DFT results

[LAK on r²SCAN geometries] low-density amorphous InGaZnO₄ (4.75 g/cm³), In atom (bonded to 5 O at 2.11 to 2.24 Å), defect-free quenched configuration #8 (remark: such values missed their lab check, which had only other elements; a learned potential made the glass): C_Q(¹¹⁵In) = 204 MHz
[r²SCAN+rVV10] cubic rocksalt (B1) AlN with lithium and vanadium substituting 16.7% and 16.7% of the cations, respectively, unstressed, disorder represented by a single Al₃₂Li₈V₈N₄₈ quasirandom cell: average Bader charge of Al = 2.54 e, average Bader charge of V = 2.02 e, average Bader charge of Li = 0.88 e, average Bader charge of N = -2.17 e
[DFT (PBEsol)] Ni4 cluster adsorbed on clean AlN(101̄0), best structure from the search, no reaction with the substrate (remark: the same calculation in r2SCAN+rVV10 missed its lab check): energy released per atom when isolated adatoms aggregate into the cluster (positive if exothermic) = 0.84 eV, detachment energy of one atom to an isolated adatom = 1.06 eV, E_f/atom, referenced to the bulk metal = 1.28 eV, cluster binding energy per atom with respect to atoms in vacuum (> 0 if bound) = 4.17 eV, energy to split into supported clusters of 2 and 2 atoms = 1.13 eV
[LAK on r²SCAN geometries] amorphous indium gallium oxide with an atomic In:Ga ratio of 3:1, O atom (bonded to 2 In and 1 Ga; 3.51 Å from the defect) at an O vacancy holding one H (charge -1; as H on metal; the missing O was bonded to 2 In and 1 Ga; nearest metals In at 2.0 Å, In at 2.0 Å, In at 3.4 Å, In at 3.4 Å and In at 3.5 Å) (remark: such values missed their lab check; a learned potential made the glass; metals trap two of the electrons, and in HSE06 such forms are almost never as stable as charge +1): ¹⁷O quadrupole coupling constant (C_Q) = 4.59 MHz
[DFT-LDA] layered hexagonal ZnO doped with 8.33 cat% Be, held flat, unstressed, disorder represented by a single Zn₄₄Be₄O₄₈ quasirandom cell (remark: not checked against measurements): unit-cell parameter a = 3.303 Å, c-axis length = 4.478 Å
[HSE06 hybrid DFT] diamond cubic Si in Fd-3m, Au on Si's site next to interstitial H, charge -1, spin 1/2, about C1 symmetry, nucleus: Si with 3 Si at 2.32 to 2.35 Å, 1 Au at 2.45 Å and 1 H at 2.62 Å, with the most spin (remark: the isotropic part lacks core polarization): eigenvalue of A(²⁹Si) closest to zero = -83.0 MHz, intermediate-magnitude principal value of the ²⁹Si hyperfine tensor = -84.2 MHz, largest-magnitude principal value of the ²⁹Si hyperfine tensor = -165 MHz
[ωB97M(2) with measured sublimation enthalpies] the reaction Mo(C6H6)2(g) + 6 CH3CH(CH3)OH(g) → Mo(s) + 6 CH3C(CH3)O(g) + 6 C2H4(g) (remark: the same calculation in ωB97M-V missed its lab check): enthalpy of reaction at 298 K = 3.96 eV
[PBEsol + defect scattering theory] NbSi₂ in P6₂22, V(Nb) defect (remark: not checked against measurements): direction-averaged residual resistivity per atomic percent in the dilute limit = 74.1 μΩ cm per at.%
[PBE0-D4//rev-vdW-DF2] the sublimation 1/2 Al2(C12H26N2O2)2(Me)2(s) → AlC13H29N2O2(g) (C12H26N2O2 has SMILES CN(C)CCN(CC(C)(C)[O-])CC(C)(C)[O-]), molecular crystal, space group P21/c, 2 formula units per primitive cell (remark: the same calculation in rev-vdW-DF2 missed its lab check on differences between like compounds): magnitude of the static lattice energy (vibrations neglected) = 167.0 kJ/mol, enthalpy of sublimation at 298 K, estimated as the static sublimation energy minus 2RT = 162.0 kJ/mol
[r²SCAN+rVV10//rev-vdW-DF2] reaction MoH2Cp2* → MoH2(cyclo[CCHCHCHCH])(Cp)* + H* on Si-terminated tetragonal MoSi2(112) (remark: the same calculation in rev-vdW-DF2 missed its lab check; the surface itself rearranges; the barrier may be too low, as DFT didn't follow the whole path; a much lower path may exist): transition-state energy relative to the adsorbed reactant = 1.29 eV, transition-state energy relative to the gas-phase reactant = -0.16 eV
[transition-state theory on optB88-vdW//r²SCAN+rVV10] amorphous SiO₂ film surface with an areal OH density of 4.1/nm², reaction [C2H3O2]* + Ru(dmbd)(CO)3 → [C2H3O2]Ru(dmbd)(CO)2* + CO (Ru(dmbd)(CO)3 = tricarbonyl(2,3-dimethylbutadiene)ruthenium) at a full inhibitor layer of acetic acid (bound by AcOH + OH* → C2H3O2* + H2O; 3.4 per nm²), lateral cell area 1.45 nm², under 10 Pa of gas (remark: not checked against measurements; one patch of a glass that a learned potential made; the slab has a lower form; with estimated vibrations): −kB d ln k_des/d(1/T) of the gaseous product at 250 °C = 0.23 eV, log10 of the desorption rate constant of the gaseous product in s⁻¹ at 250 °C = 10.4
[PBEsol + Landauer transport] Cu substituting for Al at the Σ3 (111)[1-10] symmetric tilt grain boundary in CsCl-type NiAl, 7.04 solute atoms per nm² (remark: the same calculation in r2SCAN missed its lab check on pure metals' clean boundaries; the solute hardly binds there; the solute's site lies off the boundary plane; may not be converged): excess specific resistance relative to the clean boundary = 0.328 fΩ m², areal resistance = 1.01 fΩ m², average electron reflection coefficient = 52.2 %, areal Landauer conductance = 0.5180 ×10¹⁵ S/m²
[r²SCAN ΔSCF] 2H-MoS₂ in P6₃/mmc, V(S) defect, 2H polytype, at the measured lattice, charge 0, atom: Mo with 5 S at 2.36 to 2.39 Å, 2.4 Å from the defect (remark: such values missed their lab check, which had only other elements): Mo 3d core-electron binding energy shift (ΔCEBE) relative to the pristine lattice = -0.13 eV, Mo 3d BE shift due to initial-state effects, relative to the perfect lattice = -0.04 eV, screening contribution to the Mo 3d binding-energy shift with respect to the pristine crystal = -0.09 eV
[r2SCAN meta-GGA] amorphous InGaZnO_x (In/Ga/Zn molar ratio 3/1/1), O atom (bonded to 2 In and 2 Zn; 2.69 Å from the defect) at an O vacancy (charge +2; the missing O was bonded to 1 In and 3 Zn; nearest metals Zn at 2.2 Å, Zn at 2.6 Å, In at 2.7 Å, Zn at 2.7 Å and Zn at 3.3 Å) (remark: such values missed their lab check; a learned potential made the glass): ¹⁷O quadrupole coupling constant (C_Q) = 5.04 MHz, asymmetry parameter of the nuclear quadrupole interaction = 0.17
[ωB97M-V/SMD//B3LYP-D4 with no outer waters] aqueous conversion of [Cd(C3H2O4)(H2O)6] (distorted capped trigonal prismatic, singlet, ligand bound by 1 carboxyl O) to [Cd(C3H2O4)(H2O)3] (trigonal bipyramidal, singlet, ligand bound by 2 carboxyl O), balanced by liquid water; ligand, in any protonation state: malonate (remark: not checked against measurements): standard Gibbs free energy change at 25 °C = -15.4 kJ/mol
[transition-state theory with Eckart tunneling on ωB97M-V//ωB97X-D3(BJ)] the gas-phase reaction HfCp2Cl2 + HOSiH2OSiH2OH → Hf(OSiH2OSiH2OH)CpCl2 + CpH, second reactant: a molecular model of a pair of neighbouring silanols; surface modeled: silica (remark: not checked against measurements; a proton relay through the neighboring OH wasn't searched, and can be far lower): base-10 logarithm of the limiting high-pressure rate constant k∞ in cm³ molecule⁻¹ s⁻¹ at 100 °C = -22.6, base-10 logarithm of the limiting high-pressure rate constant k∞ in cm³ molecule⁻¹ s⁻¹ at 200 °C = -21.5, base-10 logarithm of the limiting high-pressure rate constant k∞ in cm³ molecule⁻¹ s⁻¹ at 300 °C = -20.7, base-10 logarithm of the limiting high-pressure rate constant k∞ in cm³ molecule⁻¹ s⁻¹ at 400 °C = -20.1
[r²SCAN + a Boltzmann size-effect model] Nb₂SnC MAX phase in P6₃/mmc, single-crystalline, (101̄1) top surface, I ∥ [1̄21̄0], specularity parameter p = 0 at all surfaces (remark: not checked against measurements; its bulk resistivity comes from a calculation that missed its lab check): ρ_film (5 nm, 295 K) = 24.6 μΩ-cm, ρ_film (10 nm, 295 K) = 19.2 μΩ-cm, ρ_film (20 nm, 295 K) = 16.5 μΩ-cm
[HSE06 on r²SCAN geometries] amorphous InGaZnO_x (In/Ga/Zn molar ratio 3/1/2), O atom (bonded to 3 In and 1 Zn; 2.70 Å from the defect) at interstitial H (charge -1; as H on metal; nearest metals Zn at 1.8 Å, In at 1.8 Å, Ga at 2.3 Å, Zn at 2.6 Å and In at 3.5 Å) (remark: such values missed their lab check; a learned potential made the glass; usually not the lowest form at this charge): ¹⁷O quadrupole coupling constant (C_Q) = -2.07 MHz
[ωB97M-V/SMD//B3LYP-D4] aqueous-phase scission of the germanium–oxygen bond in Ge(OH)₂F-OGe(OH)₃ (a molecular model for GeO₂) by the F⁻ ion, associative attack at 1 molar etchant, with 3 more water molecules included explicitly (remark: this method missed its lab check): ΔG(separated reactants → adduct IM3) at 25 °C = 2.9 kJ/mol, free energy of the Ge–O bond-breaking transition state TS4 relative to the isolated reactants at 25 °C = 4.0 kJ/mol, relative free energy of the product complex (PC) at 25 °C, with the sum of the isolated reactants set to zero = -26.0 kJ/mol
[r²SCAN+rVV10//rev-vdW-DF2] reaction RhH(PF3)4(g) + 2 SiH2I2(g) → RhSi(s) + SiI4(g) + 4 PF3(g) + 5/2 H2(g) (remark: this method missed its lab check, putting depositions too far uphill): reaction energy (electronic) = 0.96 eV, Gibbs reaction energy at 200 °C, all gases at 1 bar each = -2.20 eV, Gibbs reaction energy at 300 °C, all gases at 1 bar each = -2.79 eV, Gibbs reaction energy at 400 °C, all gases at 1 bar each = -3.38 eV
[r²SCAN+rVV10//rev-vdW-DF2] Ru(CO)₄* → Ru(CO)₃* + CO* step on ruthenium/silicon-terminated CsCl-type RuSi(110) (remark: the same calculation in rev-vdW-DF2 missed its lab check; an earlier saddle may be higher; it probably has a faster way to split; no saddle was found on the path): forward barrier on the proposed reaction coordinate, measured from the adsorbed reactant = 0.38 eV, highest energy on the proposed pathway, relative to the vapor-phase reactant = -3.31 eV
[scalar-relativistic MP2] isolated S⁰–Sc⁰ atom pair, ΔE = E_pair − ΣE_atom, lowest electronic state identified (remark: not checked against measurements): interaction energy at a separation of 2 Å = -4.733 eV
[HSE06 hybrid DFT] ZrO₂ in the polar orthorhombic Pca2_1 structure with Al replacing 12.5% and Ge replacing 6.25% of the cations, charge-balanced by vacancies on 3.12% of the O sites, fully relaxed, one Zr₂₆Al₄Ge₂O₆₂ special quasirandom structure (SQS), single-domain, x_1 along the long axis and x_3 along P, with P referenced to fluorite (remark: not checked against measurements; the polar phase is strongly distorted; uncertain, as one strain is very soft): d33 = -6.5 pm/V, d31 = -12.0 pm/V, d32 = -1.0 pm/V, d15 = -3.1 pm/V, d24 = 2.6 pm/V
[rev-vdW-DF2 + harmonic transition-state theory] H out-diffusion at Si-terminated NiSi₂(111), 2.0 × 10¹⁴ H atoms/cm², from the preferred site 2.58–5.16 Å deep to the preferred subsurface site in the top 2.58 Å, tunneling not included (remark: not checked against measurements): log₁₀(k/s⁻¹) at 200 °C = 11.0, log₁₀(k/s⁻¹) at 300 °C = 11.4, log₁₀(k/s⁻¹) at 400 °C = 11.7